Compound	Symmetry	System	lab value	Functional	Remark	Result
rock-salt TiN	Fm$\bar{3}$m	-	bulk modulus = 292 GPa	r²SCAN	-	bulk modulus 295 GPa
δ′-LiAl$_3$	Pm$\bar{3}$m	uniaxial strain ∥ [111]: +1.5%	-	r²SCAN	without LO-TO splitting	top optical phonon 377 cm-1